Simulation summary

CuAgP2S2 (P3_1) by r2SCAN -> ρ_calc 4.37 g/cm3, E_compound − E_competing phases 35 meV per atom, energy of cohesion 3.46 eV per atom
ZrZnN2 (Pna2_1) by r2SCAN -> ρ_calc 5.66 g/cm3, energy of cohesion 5.25 eV per atom
Mo2VCa2Rb3O12 (C2/c) by r2SCAN -> ρ_calc 3.42 g/cm3, E_compound − E_competing phases 29 meV per atom, energy of cohesion 5.41 eV per atom
TaNb2In (P42/mmc) by r2SCAN -> ρ_calc 10.71 g/cm3, E_compound − E_competing phases 58 meV per atom, energy of cohesion 5.82 eV per atom, density of states at the Fermi level 1.36 per eV per atom
PbWO4-III (P21/c) by r2SCAN -> ρ_calc 8.93 g/cm3, E_compound − E_competing phases 23 meV per atom, energy of cohesion 5.75 eV per atom [measured: PbWO4 (tetragonal, I41/a): density = 8.23 g/cm³]
Nb6IrSi (F4132) by r2SCAN -> ρ_calc 9.62 g/cm3, E_compound − E_competing phases 44 meV per atom, energy of cohesion 6.74 eV per atom, density of states at the Fermi level 0.87 per eV per atom
ScCsTe2 (R-3m) by r²SCAN+rVV10 -> ρ_calc 5.07 g/cm3, E_compound − E_competing phases -34 meV per atom, energy of cohesion 3.98 eV per atom
Al4LaNaSi4 (P-3m1) by r2SCAN -> ρ_calc 2.93 g/cm3, E_compound − E_competing phases 13 meV per atom, energy of cohesion 4.07 eV per atom, density of states at the Fermi level 0.18 per eV per atom
MoCu2O4 (I-4) by r²SCAN+U -> ρ_calc 4.94 g/cm3, E_compound − E_competing phases 113 meV per atom
SiOS (I41/a) by r2SCAN -> ρ_calc 2.23 g/cm3, E_compound − E_competing phases 45 meV per atom, energy of cohesion 5.33 eV per atom
tin sesquiselenide (Sn2Se3) (R-3m) by vdW-DF-cx -> ρ_calc 6.20 g/cm3, E_compound − E_competing phases 3 meV per atom, density of states at the Fermi level 0.38 per eV per atom
InCd (I4_1md) by PBEsol -> ρ_calc 7.89 g/cm3, E_compound − E_competing phases 50 meV per atom, density of states at the Fermi level 0.38 per eV per atom
silicon monosulfide (SiS) (Cmc2_1) by r²SCAN+rVV10 -> ρ_calc 2.26 g/cm3, E_compound − E_competing phases 76 meV per atom, energy of cohesion 4.44 eV per atom [measured: SiS (phase not stated): density = 1.853 g/cm³ (288 K)]
YSc2Zr (R-3m) by r2SCAN -> ρ_calc 4.25 g/cm3, E_compound − E_competing phases 117 meV per atom, energy of cohesion 4.36 eV per atom, density of states at the Fermi level 1.32 per eV per atom
indium monotelluride (InTe) (Fm-3m) by r²SCAN+rVV10 -> ρ_calc 6.79 g/cm3, energy of cohesion 2.97 eV per atom, density of states at the Fermi level 0.445 per eV per atom [measured: InTe (I4/mcm): density = 6.29 g/cm³ (298 K)]
Tl2HgInO4 (P4/mmm) by r2SCAN -> ρ_calc 10.70 g/cm3, E_compound − E_competing phases 449 meV per atom, energy of cohesion 2.87 eV per atom, density of states at the Fermi level 0.33 per eV per atom
Ti3Cu3O8 (C2/m) by r²SCAN+U -> ρ_calc 3.45 g/cm3
SrCsAsSe4 (Pnma) by r²SCAN+rVV10 -> ρ_calc 4.44 g/cm3, energy of cohesion 3.50 eV per atom
InIrCa4 (C2/c) by r2SCAN -> ρ_calc 4.39 g/cm3, E_compound − E_competing phases -9 meV per atom, energy of cohesion 3.41 eV per atom, density of states at the Fermi level 0.39 per eV per atom
FeOF (Pmn21) by r²SCAN+U -> ρ_calc 4.55 g/cm3, E_compound − E_competing phases 7 meV per atom [measured: FeOF (rutile, P42/mnm): density = 4.58 g/cm³ (X-ray density, X-ray cell)]
MnPaC2 (P4/nmm) by PBEsol -> ρ_calc 11.26 g/cm3, density of states at the Fermi level 0.65 per eV per atom
SrSc2Se4 (P2/m) by r²SCAN+rVV10 -> ρ_calc 4.37 g/cm3, E_compound − E_competing phases 44 meV per atom, energy of cohesion 5.10 eV per atom
Al2CsBr6F (Pa-3) by r2SCAN -> ρ_calc 3.11 g/cm3, energy of cohesion 3.49 eV per atom
MoSi2CN3 (R3m) by r2SCAN -> ρ_calc 4.50 g/cm3, E_compound − E_competing phases 344 meV per atom, energy of cohesion 5.89 eV per atom
Hf3Zr2C2 (P3m1) by r2SCAN -> ρ_calc 10.14 g/cm3, E_compound − E_competing phases 36 meV per atom, energy of cohesion 7.19 eV per atom, density of states at the Fermi level 0.48 per eV per atom
Cu2La2O5 (Pna2_1) by r²SCAN+U -> ρ_calc 5.88 g/cm3, E_compound − E_competing phases 47 meV per atom
La2LuV3O12 (C2/c) by r2SCAN -> ρ_calc 5.79 g/cm3, E_compound − E_competing phases 33 meV per atom, energy of cohesion 6.59 eV per atom
SiB2O5 (C2) by r2SCAN -> ρ_calc 2.78 g/cm3, E_compound − E_competing phases 74 meV per atom, energy of cohesion 6.56 eV per atom
Hf3Y2O9 (P-1) by r2SCAN -> ρ_calc 8.28 g/cm3, E_compound − E_competing phases 4 meV per atom, energy of cohesion 7.65 eV per atom
GeMoO4 (C2/m) by r2SCAN -> ρ_calc 6.34 g/cm3, E_compound − E_competing phases 26 meV per atom, energy of cohesion 5.42 eV per atom
SnPtO4 (Cmmm) by r2SCAN -> ρ_calc 9.09 g/cm3, energy of cohesion 4.60 eV per atom
Sc15Ti16N32 (P-4m2) by r2SCAN -> ρ_calc 4.78 g/cm3, energy of cohesion 6.58 eV per atom, density of states at the Fermi level 0.26 per eV per atom